Computed values

| compound | system | functional | remark | isotropic static electronic polarizability [Å³] |
|---|---|---|---|---|
| gaseous Pd(MeCp)(allyl) | name: (allyl)(methylcyclopentadienyl)palladium | ωB97M-V without VV10//ωB97X-D3(BJ) | not checked against measurements | 20.8 |